Crystal & System & Method & Remark & Result \\
\hline
hydrogen-passivated Si0.5Ge0.5(100)-(2×1) surface with a single H on every dimer atom & reaction Si-H* + GeH4 → Si-GeH3* + H2, 1.22 nm² cell, gas at 10 Pa & transition-state theory on r2SCAN+rVV10 & this method missed its lab check on sticking probabilities; one random arrangement of the alloy; other bonds change too; with estimated vibrations & lg(A/s⁻¹) for the forward reaction of the adsorbed reactant, T = 250 °C 12.4; decadic logarithm of the rate coefficient in s⁻¹ for reaction out of the adsorbed state at 250 °C -9.5 \\
clean Ru(0001) & reaction Ru(C6H6)(chd) → Ru(chd)* + C6H6* (Ru(C6H6)(chd) = (benzene)(1,3-cyclohexadiene)ruthenium) at a full inhibitor layer of (dimethylamino)trimethylsilane (bound by SiMe3(NMe2) → SiC5H14N* + ½ H2; 1.9 per nm²), 1.57 nm² cell, gas at 10 Pa & transition-state theory on rev-vdW-DF2//r2SCAN+rVV10 & not checked against measurements; from a constrained structure, not a true saddle; the inhibitors move aside, over an unknown barrier; the product can fall back, so it assumes a further step that takes 1 s; the top may be a constrained point on the way into the layer; with estimated vibrations & log₁₀ of the net reaction rate per surface site (s⁻¹) at 150 °C, side reactions ignored -3.4; log₁₀ of the net reaction rate per surface site (s⁻¹) at 250 °C, side reactions ignored -5.4; log₁₀ of the net reaction rate per surface site (s⁻¹) at 350 °C, side reactions ignored -6.8 \\
gaseous BiF3 & name: bismuth trifluoride & ωB97X-D3(BJ) & - & zero-point vibrational energy 0.145 eV \\
In-Zn-O in the amorphous phase (In:Zn at. ratio 2:1) & In atom (neighbours O at 2.08, 2.08, 2.12, 2.14 and 2.18 Å; nearest metal Zn at 3.09 Å; 4.63 Å from the defect) at an O vacancy (charge +1; the missing O was bonded to 3 In; nearest metals In at 2.0 Å, In at 2.1 Å, In at 2.9 Å, In at 3.2 Å and In at 3.7 Å) & LAK on r2SCAN geometries & not checked against measurements; a learned potential made the glass; it may ionize in a larger cell; the isotropic part lacks core polarization; this form is never the stable one in HSE06 & isotropic part of the ¹¹⁵In hyperfine tensor 103 MHz; smallest-magnitude principal value of the ¹¹⁵In hyperfine tensor 101 MHz; principal ¹¹⁵In hyperfine coupling constant of intermediate magnitude 101 MHz; largest-magnitude principal value of the ¹¹⁵In hyperfine tensor 106 MHz \\